Calculations on AlH3(N(CH3)3) adsorbed on Al/Ni-terminated NiAl(110) precovered with 1.2 iPr-amd per nm² (1.64 nm² cell, iPr-amd: N,N'-diisopropylacetamidinate) with RPBE//rev-vdW-DF2 (remark: the same calculation in rev-vdW-DF2 missed its lab check on clean surfaces; the clean surface's cell may differ in width) yield a change in adsorption energy relative to the clean surface (positive = weaker binding) of 0.75 eV.
Calculations on PF<sub>3</sub> on P-precovered Ir(111) (5.0 P/nm²) (1.61 nm² cell) with r2SCAN+rVV10//rev-vdW-DF2 (remark: the same calculation in rev-vdW-DF2 missed its lab check on clean surfaces; the surface itself rearranges; the layer rearranges into a higher form than its reference, and a lower one may exist; the clean surface's cell may differ in width) yield a change in adsorption energy relative to the clean surface (positive = weaker binding) of 0.62 eV.
With rev-vdW-DF2, we obtain for Rh(C2H4)2Cp adsorbed on Rh(211) precovered with 15.7 H per nm² (1.78 nm² cell) (remark: this method missed its lab check on clean surfaces; it binds differently on the clean surface) a change in adsorption energy relative to the clean surface (positive = weaker binding) of 2.13 eV.
Calculations on H2 adsorbed on Ru(0001) precovered with 1.3 PhEt per nm² (1.59 nm² cell, PhEt: ethylbenzene) with rev-vdW-DF2 (remark: this method missed its lab check on clean surfaces; it may split as it lands; the clean surface's cell may differ in width) yield a change in adsorption energy relative to the clean surface (positive = weaker binding) of 0.03 eV.
Calculations on CoCp(CO)2 adsorbed on Co/Si-terminated CoSi(100) precovered with 20.5 Co per nm² (1.56 nm² cell) with rev-vdW-DF2 (remark: this method missed its lab check on clean surfaces; a pose with a barely broken bond is lower; an adsorbed state may be short-lived; it may split as it lands; it binds differently on the clean surface) yield a change in adsorption energy relative to the clean surface (positive = weaker binding) of -1.10 eV.
With optB88-vdW//rev-vdW-DF2, we obtain for H atom adsorbed on Mo(321) at a H precoverage of 10.8 nm⁻² (1.67 nm² cell) (remark: the same calculation in rev-vdW-DF2 missed its lab check on clean surfaces; the clean surface's cell may differ in width) a change in adsorption energy relative to the clean surface (positive = weaker binding) of 0.42 eV.
Calculations on Al(CH3)2Cl adsorbed on Al-terminated γ-TiAl(110) precovered with 8.8 Cl per nm² (1.37 nm² cell) with RPBE//rev-vdW-DF2 (remark: the same calculation in rev-vdW-DF2 missed its lab check on clean surfaces; the surface itself rearranges; the layer rearranges into a lower form than its reference; an adsorbed state may be short-lived; the search may have missed a lower arrangement of the layer; may include a further rebuilding of the surface; the layer is metastable; it binds differently on the clean surface) yield a change in adsorption energy relative to the clean surface (positive = weaker binding) of 0.71 eV.
Calculations on Cu(hfac)2 adsorbed on Al-terminated θ-CuAl2(001) precovered with 3.8 C2H5 per nm² (1.83 nm² cell, hfac: hexafluoroacetylacetonate) with rev-vdW-DF2 (remark: this method missed its lab check on clean surfaces; the surface itself rearranges; it may split as it lands) yield a change in adsorption energy relative to the clean surface (positive = weaker binding) of 1.89 eV.